First-principles data

Formula & Case & Method & Si–Si distance for the bond formed in the reaction, in the product [angstrom] & H-Si bond length of the newly formed bond in the product [angstrom] \\
\hline
otherwise H-covered Si(001)-2×1 & reaction SiHCl3(g) → SiCl3* + H* (dissociative adsorption) at neighbouring atoms of two dimers in one row (bare Si and bare Si), 2.36 nm² cell & r2SCAN+rVV10 & 2.33 & 1.49 \\